Calculated properties

Compound  Space group  Case  Theory  Remark  E_form [eV/atom]  lab value
rhombohedral ordered AlP0.5As0.5  No. 166  -  r2SCAN meta-GGA  -  -0.4  -
La2Ag3Au  Pmm2  -  r2SCAN meta-GGA  -  -0.5  -
orthorhombic VCr2AlB4  No. 47  -  MS1  -  -0.5  -
trigonal In2ZrCl6  No. 162  -  DFT-LDA  -  -1.5  -
trigonal MnAs2O6  No. 162  -  DFT (PBEsol)  -  -1.4  -
tetragonal WCu2Zn  No. 123  -  PET-OMat-S (machine-learned potential)  -  0.1  -
hexagonal U2Fe3Ge  No. 194  -  DFT-LDA  doubtful: it includes the strain energy of another functional's geometry  -0.4  -
cubic PtS  No. 225  -  DFT (PBEsol)  -  -0.1  PtS (cooperite, P42/mmc): formation enthalpy -81.6 kJ/mol, or -0.423 eV/atom
rhombohedral NaCdBr3  No. 148  -  MACE-MPA-0 (machine-learned potential)  -  -1.3  -
CsAcSe2  P63/mmc  -  SCAN+rVV10  -  -2.1  -
cubic Cr3Pt  No. 221  -  RPA@PBEsol  doubtful: it includes the strain energy of another functional's geometry  0.0  -
tetragonal Sr2TiNbO6  No. 87  -  optPBE-vdW  -  -3.3  -
CuInSn  F-43m  -  MS-PBEl  -  -0.1  -
tetragonal Ti4NbGa3  No. 139  -  r2SCAN meta-GGA  -  -0.5  -
tetragonal Hf2MoIn  No. 123  -  HSE06 hybrid DFT  doubtful: it includes the strain energy of another functional's geometry  -0.3  -
rhombohedral MgCdSTe  No. 160  -  MS1  -  -0.8  -
rhombohedral NiCuCl6  No. 148  -  DFT-LDA  doubtful: it includes the strain energy of another functional's geometry  -0.6  -
CaCu4As2  P42/mnm  -  r2SCAN meta-GGA  -  -0.4  -
VPt4Ge3  I4/mmm  -  DFT (PBEsol)  -  -0.2  -
monoclinic AgCuGa2Te3Se  No. 7  -  PET-MAD-S 1.6+D3(BJ) (machine-learned potential)  -  -0.3  -
In3GaPAs3  Cm  -  DFT (PBEsol)  -  -0.2  -
trigonal Sn9C7  No. 156  -  r2SCAN+rVV10  -  1.0  -
triclinic Y2Au2ZnHg2  No. 2  ordered, space group P-1, 75% unlike pairs  HSE06 hybrid DFT  doubtful: it includes the strain energy of another functional's geometry  -0.6  -
hexagonal InPbSb  No. 186  -  HSE06 hybrid DFT  doubtful: it includes the strain energy of another functional's geometry  0.0  -
monoclinic ZnBe2S3  No. 9  -  DFT (PBEsol)  -  -1.0  -
monoclinic LiGeBiSe3  No. 8  -  HSE06 hybrid DFT  -  -0.5  -
orthorhombic RbNaMnF5  No. 47  -  HSE06 hybrid DFT  -  -2.8  -
InCuSn8  C222  -  r2SCAN meta-GGA  -  0.2  -
hexagonal Mg7P3  No. 186  -  HSE06 hybrid DFT  -  -0.4  -
monoclinic ScHfAu4  No. 12  -  r2SCAN-L  doubtful: it includes the strain energy of another functional's geometry  -0.7  -
tetragonal Tl2MnF5  No. 123  -  DFT (PBEsol)  -  -2.1  -
Fe5CoRh2  P42/mmc  -  vdW-DF2  doubtful: it includes the strain energy of another functional's geometry  0.1  -